According to MACE-MPA-0+D3(BJ) (machine-learned potential), AlIn2Si3C3N3 (P31m, trigonal) has an average volume per atom of 11.7 Å3/atom. According to vdW-DF3-opt2, the (100) surface of CaGeO3 perovskite (Pnma) (8.0 Å film) has a calculated band gap of 1.86 eV. At the DFT-HSE06 level, YMo2Si2C (P4/mmm, tetragonal) shows a density of states N(E) averaged over approximately EF ± 0.4 eV of 0.361 states/eV per atom. At the r²SCAN+rVV10 level, the point defect Au_Pd in ScCoPdZn (F-43m, cubic) (1-in-8 replacement) shows a density of states N(E) averaged over approximately EF ± 0.4 eV of 0.573 states/eV per atom, a spin polarization around the Fermi energy of -16.74 %, a total spin moment ms of the cell of 4.958 Bohr magnetons and a highest spin magnetic moment among all atomic sites of 1.333 Bohr magnetons. At the DFT-r2SCAN level, the (110) face of TiNiSb (F-43m, cubic) (slab thickness = 8.3 Å) shows a surface energy σ of 1.17 J m⁻². According to BEEF-vdW, Ru4Pt3 (I4/mmm, tetragonal) has a density of states N(E) averaged over approximately EF ± 0.2 eV of 0.880 states/eV per atom. According to PET-OMAD-S (machine-learned potential), VW2Si6 (C222, orthorhombic) has a formation energy from the elements of -0.46 eV atom⁻¹. At the PET-MAD-S 1.6 (machine-learned potential) level, the (001) face of SrPd2Sb (Pnma, orthorhombic) (slab thickness = 9.5 Å) shows a surface energy σ of 1.00 J m⁻². According to SevenNet-0 (machine-learned potential), Hf3VN (Cmcm, orthorhombic) has an average volume per atom of 16.7 Å3/atom. At the DFT-r2SCAN level, the point defect Cs_K (site 2 of 2) in K4Zr5O12 (P-3m1, trigonal) (1-in-8 replacement) shows a cell length a of 5.853 angstrom, a cell length c of 10.47 angstrom, a ⟨d⟩ from the doped site to its 9 NNs of 2.996 angstrom and a change in cell volume per atom of 0.894 %. At the DFT-r2SCAN level, the (100) face of Nb2Rh (I4/mcm, tetragonal) (slab thickness = 6.2 Å) shows a vacuum work function of 3.75 eV. At the HSE06+D3(BJ) level, a 2D sheet of HfTeHI (R3m, rhombohedral) (2-layer stack) (remark: doubtful) shows a VBM depth below vacuum of 3.41 eV.